First-principles data

CePd2Ge2 in I4/mmm, In substituting for Ge, 25% In
functional: PBEsol
lattice constant a: 4.392 Å
lattice constant c: 9.985 Å
mean distance from the doped site to its 5 nearest neighbours: 2.639 Å
change in volume per atom: 5.645 %